First-principles data

PBEsol+D3(BJ) run on Na3As-type sodium phosphide, under biaxial strain of +2% in the (0001) plane finished: energy relative to the unstrained cell = 4.338 meV/atom, mean in-plane stress, positive in tension = 1.551 GPa
PBEsol run on alpha′-InAg3 (Pm-3m), under biaxial strain of -1.5% in the (001) plane (remark: doubtful: the k-mesh, or the interpolation on it, may be too coarse) finished: energy relative to the unstrained cell = -0.860 meV/atom, mean in-plane stress, positive in tension = -0.380 GPa
GFN1-xTB (tight binding) run on zinc-blende gallium(III) arsenide (F-43m), ε_biax = -3% in the (001) plane, all other strains zero finished: energy relative to the unstrained cell = 17.81 meV/atom, mean in-plane stress, positive in tension = -4.329 GPa
RPBE run on tetragonal AlScN2 (P4/nmm), under biaxial strain of +1.6% in the (001) plane finished: energy relative to the unstrained cell = 5.153 meV/atom, mean in-plane stress, positive in tension = 4.977 GPa
LDA run on tetragonal B2NP (P-4m2), [001] axis strained uniaxially by -0.5% finished: energy relative to the unstrained cell = 0.310 meV/atom, uniaxial stress, positive in tension = -2.341 GPa
MACE-MPA-0 (machine-learned potential) run on rhombohedral aluminium hydride (AlH3) (R-3c), under biaxial strain of -1% in the (10-10) plane finished: energy relative to the unstrained cell = 0.701 meV/atom, mean in-plane stress, positive in tension = -1.272 GPa
rSCAN run on antifluorite beryllium carbide, uniaxial ε_[111] = +1.6%, ε_⊥ = 0 finished: energy relative to the unstrained cell = 2.485 meV/atom, uniaxial stress, positive in tension = 7.325 GPa
PBE run on rock-salt barium sulphide (Fm-3m), under biaxial strain of +2.4% in the (001) plane finished: energy relative to the unstrained cell = 10.53 meV/atom, mean in-plane stress, positive in tension = 2.052 GPa
MACE-MPA-0 (machine-learned potential) run on tetragonal GeSi3 (P-4m2), under biaxial strain of -0.8% in the (001) plane finished: energy relative to the unstrained cell = 1.010 meV/atom, mean in-plane stress, positive in tension = -0.966 GPa
PBEsol run on 6H-SiC (P63mc), +2.4% biaxial strain in the (11-20) plane finished: energy relative to the unstrained cell = 19.65 meV/atom, mean in-plane stress, positive in tension = 12.31 GPa
PBEsol run on alpha-boron suboxide, under biaxial strain of -2% in the (0001) plane finished: energy relative to the unstrained cell = 13.71 meV/atom, mean in-plane stress, positive in tension = -15.26 GPa
PET-MAD-S 1.6 (machine-learned potential) run on B2 AgMg, under biaxial strain of +3% in the (001) plane finished: energy relative to the unstrained cell = 5.805 meV/atom, mean in-plane stress, positive in tension = 1.864 GPa
LAK run on zinc-blende gallium antimonide, under biaxial strain of +1.5% in the (110) plane finished: energy relative to the unstrained cell = 4.754 meV/atom, mean in-plane stress, positive in tension = 1.554 GPa
r2SCAN run on rock-salt lanthanum phosphide (Fm-3m), [001] axis strained uniaxially by -1.5% finished: energy relative to the unstrained cell = 3.336 meV/atom, uniaxial stress, positive in tension = -2.598 GPa
LAK run on Mg3Sb2 (P-3m1), +3% biaxial strain in the (0001) plane finished: energy relative to the unstrained cell = 15.01 meV/atom, mean in-plane stress, positive in tension = 2.832 GPa
PBE run on rhombohedral AlBN2 (R3m), ε_biax = -3% in the (11-20) plane, all other strains zero finished: energy relative to the unstrained cell = 33.45 meV/atom, mean in-plane stress, positive in tension = -21.81 GPa